We ran SOGGA on HfVGe [Fmmm] and found that its density of states within about 0.4 eV of the Fermi level is 0.579 states/eV per atom.
When Ba2Ga3Al4Si [P-4m2] is calculated with SG4 (remark: doubtful), the density of states within about 0.4 eV of the Fermi level is 0.242 states/eV per atom.
We ran r²SCAN on ZrIrCoZn [F$\bar{4}$3m] (remark: doubtful: a missing or small moment may come from starting with too little spin, or none) and found that its density of states within about 0.4 eV of the Fermi level is 0.346 states/eV per atom.
We ran BLYP on a Mn atom occupying a Cu lattice site (Mn$_{\mathrm{Cu}}$) in Ni$_{2}$CuAl$_{3}$ [P4/mmm] (1/4 substitution) and found that its density of states within about 0.4 eV of the Fermi level is 0.404 states/eV per atom, its spin polarisation near the Fermi level is -3.39 % and its largest spin moment on one atom is 1.590 μB.
When a Li atom occupying a Zn lattice site (Li$_{\mathrm{Zn}}$) in Ru$_{2}$ZnAl$_{3}$ [P4/mmm] (1/4 substitution) is calculated with rMS-RPBEl (remark: doubtful), the density of states within about 0.4 eV of the Fermi level is 0.323 states/eV per atom.
We ran OFR2 on a Ga atom occupying a Cu lattice site (Ga$_{\mathrm{Cu}}$) in L12 Au$_{3}$Cu (25% Ga doping) and found that its density of states within about 0.4 eV of the Fermi level is 0.319 states/eV per atom.
We ran OFR2 on a neutral Cu antisite on the Ag site (Cu$_{\mathrm{Ag}}$) (site 2 of 4) in Ag$_{7}$Cu$_{2}$ [C2/m] (periodic cell with 27 atoms) (remark: doubtful) and found that its density of states within about 0.4 eV of the Fermi level is 0.263 states/eV per atom.
When a W atom occupying a Ta lattice site (W$_{\mathrm{Ta}}$) (next to 2 Nb, 8 Ta and 4 V) in Ta$_{3}$NbV [C2/m] (8.33% W doping) is calculated with HSE (remark: doubtful: the k-mesh, or the interpolation on it, may be too coarse), the density of states within about 0.4 eV of the Fermi level is 0.992 states/eV per atom.
We ran GGA-PBEsol on a neutral missing Co atom (V$_{\mathrm{Co}}$) (next to 4 Co, 3 Ni and 4 Pd) in Co$_{5}$Pd$_{4}$Ni$_{3}$ [Cm] (periodic cell with 36 atoms) and found that its density of states within about 0.4 eV of the Fermi level is 1.162 states/eV per atom, its spin polarisation near the Fermi level is -67.50 %, its net spin moment of the cell is 35.57 μB and its largest spin moment on one atom is 1.950 μB.
When Ir$_{4}$Co [I4/m] is calculated with GGA-PBEsol, the density of states within about 0.4 eV of the Fermi level is 1.130 states/eV per atom, the spin polarisation near the Fermi level is -1.61 % and the largest spin moment on one atom is 1.132 μB.
We ran r2SCAN+SOC on a neutral Si self-interstitial (Si$_{\mathrm{i}}$) in Pt$_{7}$ZnSi$_{2}$ [I4/mmm] (periodic cell with 30 atoms) and found that its density of states within about 0.4 eV of the Fermi level is 0.368 states/eV per atom.
We ran HSE03 on InSn$_{3}$Te$_{4}$ [P4/mmm] and found that its density of states within about 0.4 eV of the Fermi level is 0.224 states/eV per atom.
We ran optPBE-vdW on a neutral interstitial H atom (H$_{\mathrm{i}}$) in ScCoZn [P31m] (periodic cell with 27 atoms) and found that its density of states within about 0.4 eV of the Fermi level is 0.733 states/eV per atom.
We ran r2SCAN+SOC on HfZr$_{4}$Nb$_{2}$N$_{7}$ [Cm] and found that its density of states within about 0.4 eV of the Fermi level is 0.338 states/eV per atom.
When a neutral missing C atom (V$_{\mathrm{C}}$) in MgTi$_{3}$C [Pm$\bar{3}$m] (periodic cell with 40 atoms) is calculated with r2SCAN+D3(BJ)-ATM, the density of states within about 0.4 eV of the Fermi level is 0.700 states/eV per atom.
We ran SCAN+rVV10 on a neutral missing Ge atom (V$_{\mathrm{Ge}}$) in HfZrGe$_{2}$ [R$\bar{3}$m] (periodic cell with 52 atoms) and found that its density of states within about 0.4 eV of the Fermi level is 0.270 states/eV per atom.
We ran HSE12s on BaMgZn$_{2}$Ga$_{2}$ [P$\bar{3}$m1] and found that its density of states within about 0.4 eV of the Fermi level is 0.398 states/eV per atom.
We ran GGA-PBEsol on Sc$_{6}$Sb$_{3}$AsSe$_{2}$ [C2/m] and found that its density of states within about 0.4 eV of the Fermi level is 0.384 states/eV per atom.
We ran MS-PBEl on Hf$_{5}$Ti$_{3}$C$_{8}$ [C2/m] and found that its density of states within about 0.4 eV of the Fermi level is 0.228 states/eV per atom.
We ran r²SCAN on V$_{2}$Pt$_{9}$Ga [P4/mmm] and found that its density of states within about 0.4 eV of the Fermi level is 0.743 states/eV per atom, its spin polarisation near the Fermi level is 47.11 % and its largest spin moment on one atom is 1.411 μB.
When Ga substituting for As in ScPd5As [P4/mmm] (1 in 4) is calculated with optB88-vdW, the density of states within about 0.4 eV of the Fermi level is 0.215 states/eV per atom.
When a neutral Ti antisite on the Ta site (Ti$_{\mathrm{Ta}}$) in Ti$_{3}$TaWC$_{5}$ [R3m] (periodic cell with 40 atoms) is calculated with r2SCAN+SOC, the density of states within about 0.4 eV of the Fermi level is 0.281 states/eV per atom.
We ran GGA-PBEsol on Mg$_{3}$Ru$_{3}$Ga$_{2}$B [P$\bar{6}$2m] and found that its density of states within about 0.4 eV of the Fermi level is 0.543 states/eV per atom.
When Ba$_{2}$CoNaN [P4/mmm] is calculated with GGA-PBEsol, the density of states within about 0.4 eV of the Fermi level is 0.561 states/eV per atom.